With r²SCAN+rVV10, we obtain for clean GaN(10-10) with adsorbed C$_{2}$H$_{4}$ (coverage 1.01 per nm², intact) a shortest bond from adsorbate C to surface Ga of 1.98 Å, a shortest bond from adsorbate C to surface N of 1.52 Å, a largest change in d(C–C) from the free to the adsorbed molecule of 0.218 Å and a largest-magnitude change in C-H bond length on adsorption (signed) of 0.013 Å.